Within LDA on r2SCAN+rVV10 geometries, Ce substituting for Hf at the 180° domain wall on (010) in ferroelectric orthorhombic (Pca2_1) Hf0.5Zr0.5O2 (defect in charge state 0 at (0, 0, 0) of the nonpolar parent phase's cell, one per 53 Å² of wall, cations ordered in alternate (001) layers, tetragonal pattern conserved, polar layers in registry) (remark: not checked against measurements) is found to have an absolute domain-to-domain energy difference of the defect of 0.000 eV. Al in place of Zr paired with a vacancy of O at the 180° domain wall on (010) in polar orthorhombic (Pca21) ZrO2 (with the tetragonal pattern kept and the polar layers in register, charge +1, defect at (0, 0, 0) and (0.25, -0.25, -0.25) of the non-polar parent's cell, 3-fold O site, one defect per 54 Å² of wall) was studied in r2SCAN on r2SCAN+rVV10 geometries (remark: not checked against measurements; uncorrected for its images' field, which can attract the wall), where its absolute domain-to-domain energy difference of the defect equals 0.152 eV.